- BaAgSb in I4$_{1}$md, #109: r2SCAN+rVV10 m$_{e}$* 0.17 mₑ
- Sr$_{2}$FeAmO$_{6}$ in Fm$\bar{3}$m, #225: r2SCAN+U m$_{e}$* 1.50 mₑ
- C$_{9}$H$_{18}$CoN$_{3}$OS$_{2}$ in P$\bar{1}$, #2: r2SCAN+rVV10 m$_{e}$* 19.00 mₑ
- Mn5OF11 in P1: r2SCAN+U m$_{e}$* 3.50 mₑ
- Hf(SeO$_{4}$)$_{2}$ in P$\bar{3}$m1, #164: r2SCAN+rVV10 m$_{e}$* 0.58 mₑ
- Tl$_{2}$Tm$_{2}$PaSe$_{6}$ in C2/m, #12: r2SCAN+rVV10 m$_{e}$* 2.40 mₑ
- Ra$_{4}$CoRe$_{2}$O$_{12}$ in R$\bar{3}$m, #166: r2SCAN+U m$_{e}$* 2.40 mₑ
- Sr$_{3}$NbN$_{3}$ in P6$_{3}$/m, #176: r²SCAN m$_{e}$* 2.90 mₑ